Simulation summary

| Compound | Space group | Case | Functional | Lattice strain Δd/d0 of the (0001) planes [%] |
|---|---|---|---|---|
| Zn2STe | #160 | +2.25% (0001) biaxial strain | PBEsol | -1.368 |
| SrGaSnH | P3m1 | +0.8% biaxial strain in the (0001) plane | PBEsol | -0.561 |
| 2H-MoSSe | P63mc | +2% biaxial strain in the (0001) plane | rev-vdW-DF2 | -0.864 |
| wurtzite MgSe | P63mc | +1% biaxial strain in the (0001) plane | PBEsol | -1.073 |
| BeCdSSe | P3m1 | -2.25% biaxial strain in the (0001) plane | PBEsol | 1.192 |
| barium hydride nitride | #166 | -1% (0001) biaxial strain | PBEsol | 0.707 |
| HfSiC2 | #160 | +1.2% (0001) biaxial strain | r2SCAN | -0.614 |
| zinc silicon nitride | #166 | +0.8% (0001) biaxial strain | PBEsol | -0.320 |
| GaBP2 | R3m | +1% biaxial strain in the (0001) plane | PBE+D3(BJ) | -0.328 |
| scandium indium nitride ScInN2 | #156 | -2% (0001) biaxial strain | PBEsol | 2.456 |
| quartz (silicon(IV) oxide) | #152 | +2.4% (0001) biaxial strain | PBEsol | -0.320 |
| C | R-3m | +2.4% biaxial strain in the (0001) plane | rev-vdW-DF2 | 0.649 |
| magnesium zinc oxide MgZnO2 | #166 | +3% (0001) biaxial strain | PBEsol | -1.835 |
| BeZnSe2 | R3m | +1.5% biaxial strain in the (0001) plane | PBEsol | -0.784 |
| AlBN2 | #160 | -1.6% (0001) biaxial strain | PBEsol | 0.480 |
| SnGeSSe | #160 | +1.5% (0001) biaxial strain | PBEsol | -1.721 |